{"compound": "Ta2NbGe6", "space_group": "C222", "method": "DFT-LDA", "remark": "doubtful: it includes the strain energy of another functional's geometry", "energy of mixing from TaGe2 and NbGe2 in the P3212 structure [meV/atom]": -1.092}